crystal  symmetry  theory  formation energy referenced to the Cmc21 phases of HfGeTe4 and HfSiTe4 [meV per atom]
Hf2SiGeTe8  Cm  rev-vdW-DF2  0.998